DFT results

Q: What does r2SCAN+rVV10 give for PH3 adsorbed on bare monoclinic ZrO2(001) (coverage 0.93 per nm², intact) (remark: the surface is metastable, as it has a lower form)?
A: The minimum P-Zr distance between adsorbate P and surface Zr is 2.91 Å and the largest adsorption-induced change in P-H bond length is -0.016 Å.